Simulation summary

formula	case	functional	remark	standard Gibbs energy change at 25 °C [kJ/mol]
the aqueous conversion of [Y(C2H3O2)(H2O)6]²⁺ (dodecahedral, singlet, ligand bound by 2 carboxyl O) to [Y(C2H3O2)(H2O)8]²⁺ (tricapped trigonal prismatic, singlet, ligand bound by 1 carboxyl O)	balanced by liquid water; ligand, in any protonation state: acetate	LC-ωPBE-D3(BJ)/SMD//B3LYP-D4 with no outer waters	not checked against measurements	28.7
aqueous conversion of [Sb(NO3)(OH)2(H2O)2] (distorted square pyramidal, singlet, ligand bound by 1 O) to [Sb(NO3)(OH)2(H2O)] (seesaw, singlet, ligand bound by 1 O)	balanced by liquid water; ligand, in any protonation state: nitrate	ωB97M-V/SMD//B3LYP-D4 with no outer waters	not checked against measurements	-21.4
aqueous conversion of [MnCl(OH)(H2O)4]⁺ (octahedral, quintet) to [MnCl(OH)(H2O)3]⁺ (square pyramidal, quintet)	reaction balanced with liquid water	LC-ωPBE-D3(BJ)/SMD//B3LYP-D4 with no outer waters	not checked against measurements	0.6
aqueous conversion of [La(C2H6O7P2)(H2O)6]⁺ (square antiprismatic, singlet, ligand bound by 2 phosphoryl O, protonated at alcohol O and phosphoryl O ×2) to [La(C2H6O7P2)(H2O)5]⁺ (capped octahedral, singlet, ligand bound by 2 phosphoryl O, protonated at alcohol O and phosphoryl O ×2)	balanced by liquid water; ligand, in any protonation state: 1-hydroxyethane-1,1-diphosphonate	PBE0-D3(BJ)/SMD//B3LYP-D4 with no outer waters	not checked against measurements	-4.3
aqueous conversion of [In(C2H5O7P2)(OH)(H2O)3]⁻ (octahedral, singlet, ligand bound by 2 phosphoryl O, protonated at alcohol O and phosphoryl O) to [In(C2H6O7P2)(OH)2(H2O)3]⁻ (pentagonal bipyramidal, singlet, ligand bound by 2 phosphoryl O, protonated at alcohol O and phosphoryl O ×2)	balanced by liquid water; ligand, in any protonation state: 1-hydroxyethane-1,1-diphosphonate	PBE0-D3(BJ)/SMD//B3LYP-D4 with no outer waters	not checked against measurements	39.5
aqueous conversion of [Co(C2H6O7P2)(H2O)4]⁺ (octahedral, singlet, ligand bound by 2 phosphoryl O, protonated at alcohol O and phosphoryl O ×2) to [Co(C2H6O7P2)(H2O)3]⁺ (octahedral, quintet, ligand bound by 1 alcohol O and 2 phosphoryl O, protonated at phosphoryl O ×3)	balanced by liquid water; ligand, in any protonation state: 1-hydroxyethane-1,1-diphosphonate	r2SCAN-D4/SMD//B3LYP-D4 with no outer waters	not checked against measurements	31.4
aqueous conversion of [Cu(H3SiO4)2(H2O)4] (octahedral, doublet, ligand bound by 2 O, protonated at O ×6) to [Cu(H3SiO4)2(H2O)3] (square pyramidal, doublet, ligand bound by 2 O, protonated at O ×6)	balanced by liquid water; ligand, in any protonation state: silicate	r2SCAN-D4/SMD//B3LYP-D4 with no outer waters	not checked against measurements	-14.1
aqueous conversion of [Ba(NO3)(H2O)8]⁺ (distorted capped square antiprismatic, singlet, ligand bound by 1 O) to [Ba(NO3)(H2O)6]⁺ (dodecahedral, singlet, ligand bound by 2 O)	balanced by liquid water; ligand, in any protonation state: nitrate	ωB97M-V/SMD//B3LYP-D4 with no outer waters	not checked against measurements	-14.6
aqueous conversion of [Zn(C3H5NO2S)(H2O)2] (distorted trigonal bipyramidal, singlet, ligand bound by 1 amine N, 1 carboxyl O and 1 thiol S) to [Zn(C3H5NO2S)(H2O)4] (octahedral, singlet, ligand bound by 1 amine N and 1 thiol S)	balanced by liquid water; ligand, in any protonation state: L-cysteinate	ωB97M-V/SMD//B3LYP-D4 with no outer waters	not checked against measurements	14.4
the aqueous conversion of [Fe(C2H3O2)(H2O)5]⁺ (octahedral, quintet, ligand bound by 1 carboxyl O) to [Fe(C2H3O2)(H2O)4]⁺ (octahedral, quintet, ligand bound by 2 carboxyl O)	balanced by liquid water; ligand, in any protonation state: acetate	ωB97M-V/SMD//B3LYP-D4 with no outer waters	not checked against measurements	-1.4
aqueous conversion of [Cu(C4H2O4)(H2O)3] (square pyramidal, doublet, ligand bound by 2 carboxyl O) to [Cu(C4H2O4)(H2O)2] (square planar, doublet, ligand bound by 2 carboxyl O)	balanced by liquid water; ligand, in any protonation state: maleate	r2SCAN-D4/SMD//B3LYP-D4 with no outer waters	not checked against measurements	7.1
aqueous conversion of [MoO2(C3H3O4)2(H2O)] (distorted octahedral, singlet, ligand bound by 3 carboxyl O, protonated at carboxyl O ×2) to [MoO2(C3H3O4)(C3H4O4)(OH)] (octahedral, singlet, ligand bound by 3 carboxyl O, protonated at carboxyl O ×3)	balanced by liquid water; ligand, in any protonation state: malonate	PBE0-D3(BJ)/SMD//B3LYP-D4 with no outer waters	not checked against measurements	-5.1